Simulation summary

[HSE06 on r²SCAN geometries] amorphous InGaZnO4 (cooled at 270 K/ps), Ga atom (bonded to 4 O; 2.84 Å from the defect) at an O vacancy holding two H (charge 0; as two H on metals; the missing O was bonded to 2 In and 1 Ga; nearest metals Ga at 1.8 Å, In at 2.3 Å, Zn at 2.8 Å, In at 2.9 Å and Zn at 3.5 Å) (remark: such values missed their lab check; a learned potential made the glass; includes a lasting rearrangement of the glass): quadrupole coupling C_Q of ⁷¹Ga = 17.7 MHz
[transition-state theory on optB88-vdW//r²SCAN+rVV10] bare (0001) face of ruthenium, reaction [C6H15O3Si]* + Ru(EtCp)(dmpd) → dmpd* + [C6H15O3Si]Ru(EtCp)* (Ru(EtCp)(dmpd) = (2,4-dimethylpentadienyl)(ethylcyclopentadienyl)ruthenium) at a full inhibitor layer of trimethoxy(propyl)silane (bound by Si(nPr)(OMe)3 → SiC6H15O3* + ½ H2; 1.9 per nm²), 1.57 nm² cell, gas at 10 Pa (remark: not checked against measurements; from a constrained structure, not a true saddle; with estimated vibrations): log10 of the rate constant of the reaction from the adsorbed state in s⁻¹ (250 °C) = -24.4